{"compound": "Cu", "space_group": "No. 225", "system": "interstitial oxygen atom paired with a substitutional sulfur atom on the copper site, 108-site supercell, 2.64 Å apart, sharing no host neighbours, O beside 5 Cu", "method": "r2SCAN meta-GGA", "distance of the sulfur atom from its nominal lattice position [Å]": 0.68}
{"compound": "Al", "space_group": "No. 225", "system": "interstitial oxygen paired with off-centre substitutional sulfur on the aluminum site, 108-site supercell, 2.94 Å apart, sharing 1 host neighbour, O beside 4 Al, S beside 3 Al", "method": "r2SCAN meta-GGA", "distance of the sulfur atom from its nominal lattice position [Å]": 0.71}